- clean TiN (100) facet, reaction Ru(EtCp)(NC4H4) → C11H12NRu* + H* (by C-H scission, with the H going to the surface's N; Ru(EtCp)(NC4H4) = (ethylcyclopentadienyl)(pyrrolyl)ruthenium), 1.16 nm² supercell: optB88-vdW//r²SCAN+rVV10 (remark: r2SCAN+rVV10 missed its lab check on barriers; crowded by its periodic images) saddle-point energy relative to the isolated reactants -0.56 eV
- amorphous Al2O3 with 7.2 OH per nm², carrying the product of O-H* + Ru(EtCp)(dmpd) → O-Ru(EtCp)* + Hdmpd, reaction Ru(EtCp)* + H2 → RuH(EtCp)* + H* (with that H on an atom that held the fragment), 1.11 nm² cell: r²SCAN+rVV10 (remark: one patch of a glass that a learned potential made; the slab has a lower form) Bader net atomic charge of the reacting O at the saddle point -1.44 e, Bader net atomic charge of the reacting Ru at the saddle point 0.73 e
- Cu (111), bare, reaction [C4H9S]* + Ru(EtCp)(NC4H4) → EtCp* + [C4H9S]Ru(NC4H4) (Ru(EtCp)(NC4H4) = (ethylcyclopentadienyl)(pyrrolyl)ruthenium) at a full inhibitor layer of butanethiol (bound by BuSH → C4H9S* + ½ H2; 6.1 per nm²), less one molecule per cell,, 1.48 nm² supercell, gas pressure 10 Pa: transition-state theory on optB88-vdW//r²SCAN+rVV10 (remark: not checked against measurements; an inhibitor lifts off the surface, over an unknown barrier; an unconfirmed saddle; includes a rearrangement of the surface; the top may be a constrained point on the way into the layer; with estimated vibrations) Arrhenius activation energy at 250 °C, relative to the adsorbed state 2.35 eV, log10 of the first-order rate constant for reaction of the adsorbed species, in s⁻¹, at 250 °C -9.0, base-10 logarithm of the reactive sticking coefficient, 250 °C -25.3
- W (110), bare, reaction [Cl]* + Hf(NMe2)4 → NMe2* + [Cl]Hf(NMe2)3 (Hf(NMe2)4 = tetrakis(dimethylamido)hafnium) at a full inhibitor layer of dichlorodimethylsilane (bound by SiMe2Cl2 → SiC2H6* + 2 Cl*; 2.0 per nm²), 1.48 nm² supercell: r²SCAN+rVV10 (remark: not checked against measurements) reaction energy from the separated reactants to the adsorbed products -0.72 eV, reaction energy including product desorption, relative to the separated reactants -0.23 eV
- a-HfO2 (6.7 OH/nm²), reaction C6H4N3* + H2O → benzotriazole + OH* at a full inhibitor layer of benzotriazole (bound by benzotriazole + OH* → C6H4N3* + H2O; 4.2 per nm²), 1.19 nm² supercell: r²SCAN+rVV10 (remark: one patch of a glass that a learned potential made) H–N separation at the saddle point for the bond that forms 1.19 Å, O–Hf separation at the saddle point for the bond that forms 2.17 Å, O–H separation at the saddle point for the bond that breaks 1.30 Å, shorter of the two scissile nitrogen–hafnium bond distances at the transition state 2.41 Å, longer of the two scissile N–Hf bond lengths in the TS geometry 3.44 Å, lower bound on the magnitude of the imaginary vibrational frequency at the transition state 647 cm⁻¹
- Ru (0001), bare, tetrakis(dimethylamido)hafnium adsorbed on a full inhibitor layer of diethyl disulfide (bound by Et2S2 → 2 C2H5S*; 2.5 per nm²), 1.57 nm² supercell, gas pressure 10 Pa: transition-state theory on optB88-vdW//r²SCAN+rVV10 (remark: not checked against measurements; with estimated vibrations) base-10 logarithm of the equilibrium fractional coverage of the intact adsorbate at 250 °C, without reactions -7.6
- OH-terminated a-MoO3 (4.1 OH/nm²) as a model for molybdenum native oxide, reaction Ru(tmm)(CO)3 → Ru(tmm)(CO)2* + CO (Ru(tmm)(CO)3 = tricarbonyl(trimethylenemethane)ruthenium) at a full inhibitor layer of butanethiol (bound by BuSH + OH* → C4H9S* + H2O; 4.1 per nm²), less one molecule per cell,, 1.46 nm² supercell: rev-vdW-DF2//r²SCAN+rVV10 (remark: not checked against measurements; from a constrained structure, not a true saddle; one patch of a glass that a learned potential made) saddle-point energy relative to the isolated reactants 1.58 eV, surface reaction barrier starting from the adsorbed state 2.28 eV, transition-state destabilization by the inhibitor (positive if raised), inhibited minus uninhibited surface at their respective best sites 0.72 eV
- amorphous Si3N4 with 4.3 NH2 and 4.3 NH per nm², tris(acetylacetonato)iridium adsorbed, 2.33 nm² cell: r²SCAN+rVV10 (remark: one patch of a glass that a learned potential made; the slab has a lower form) shortest oxygen–hydrogen distance, from the molecule to the surface 2.24 Å, Bader net charge of the adsorbate -0.04 e
- bare cubic TaN(100), distorted, bis(acetylacetonato)dioxomolybdenum adsorbed, 1.54 nm² cell: RPBE//r²SCAN+rVV10 (remark: not checked against measurements; a structure isn't fully relaxed; crowded by its periodic images; its electronic state is in doubt; the adsorbed molecule has a nearly broken bond; the ideal slab's distortion is peculiar to this cell) E_ads of the molecule (negative = bound) -3.80 eV
- a-SiO2 (4.1 OH/nm²), reaction CCTBA → Co2(CO)5(C6H10)* + CO (CCTBA = dicobalt hexacarbonyl tert-butylacetylene) at a full inhibitor layer of (dimethylamino)trimethylsilane (bound by SiMe3(NMe2) + H* → SiC3H9* + C2H7N; 2.8 per nm²), less one molecule per cell,, 1.45 nm² supercell, gas pressure 10 Pa: transition-state theory on HSE06-D3(BJ)//r²SCAN+rVV10 (remark: not checked against measurements; from a constrained structure, not a true saddle; its electronic state is in doubt; one patch of a glass that a learned potential made; the slab has a lower form; with estimated vibrations) common logarithm of the net per-site reaction rate in s⁻¹ at 150 °C, competition from other reactions ignored -8.1, common logarithm of the net per-site reaction rate in s⁻¹ at 250 °C, competition from other reactions ignored -6.6, common logarithm of the net per-site reaction rate in s⁻¹ at 350 °C, competition from other reactions ignored -5.6
- Mo (110), bare, reaction 2 SiC4H11O3* → Si2C4H13O6* + C4H9* at a full inhibitor layer of butyltrihydroxysilane (bound by Si(nBu)(OH)3 → SiC4H11O3* + ½ H2; 5.2 per nm²), 1.54 nm² supercell: transition-state theory on r²SCAN+rVV10 (remark: this method missed its lab check on layers' densities and losses; from a constrained structure, not a true saddle; other bonds change too; the product can fall back, so it assumes a further step that takes 1 s; the products may lie far above their lowest places; with estimated vibrations) common logarithm of the net per-site reaction rate in s⁻¹ at 150 °C, competition from other reactions ignored -23.0, common logarithm of the net per-site reaction rate in s⁻¹ at 250 °C, competition from other reactions ignored -18.6, common logarithm of the net per-site reaction rate in s⁻¹ at 350 °C, competition from other reactions ignored -15.6, common logarithm of the net per-site reaction rate in s⁻¹ at 450 °C, competition from other reactions ignored -13.4
- amorphous RuO2 film on Ru(0001) bearing 3.8 OH/nm² (model of the native oxide on Ru), reaction RuCp2 → C10H9Ru* + H* (by C-H scission; RuCp2 = bis(cyclopentadienyl)ruthenium), 1.57 nm² supercell: RPBE//r²SCAN+rVV10 (remark: not checked against measurements; its electronic state is in doubt; one patch of a glass that a learned potential made) ΔEr for forming the adsorbed products from the non-interacting reactants, with the surface annealed 2.50 eV